{"compound": "oxygen vacancy near the a-Al2O3/β-Ga2O3(-201) interface", "system": "3.3 Å into the β-Ga2O3 from interface 1", "method": "HSE06", "remark": "one site in one model; a metastable level; this method missed its lab check", "(+2/+1) charge transition level above the VBM of β-Ga2O3 [eV]": 3.26, "(+1/0) charge transition level above the VBM of β-Ga2O3 [eV]": 2.86}
{"compound": "C on O's site near the interface of amorphous SiO2 on β-Ga2O3(-201)", "system": "3.2 Å into the β-Ga2O3 from interface 1", "method": "TASK", "remark": "one site in one model; a metastable level in HSE06; includes a wider rearrangement of the stack; an unsure charge correction; its depth differs with its charge; the same calculation in HSE06 missed its lab check", "(+6/+5) charge transition level above the VBM of β-Ga2O3 [eV]": 2.81}